Within r²SCAN, Ti3Si [Pmmn, No. 59] (remark: doubtful: the average over energy may be far from the value at the Fermi level itself, and can even change the other way) is found to have a density of states within about 0.4 eV of the Fermi level of 0.827 states/eV per atom.
MnCo2 [Fmmm, No. 69] was studied in SCAN, where its density of states within about 0.4 eV of the Fermi level equals 0.764 states/eV per atom, its spin polarisation near the Fermi level equals -19.21 % and its largest spin moment on one atom equals 2.802 μB.
Nb2SnSiAs2 [P-4m2, No. 115] (m/n superlattice, m = 1, n = 1) was studied in GGA-PBEsol, where its density of states within about 0.4 eV of the Fermi level equals 0.295 states/eV per atom.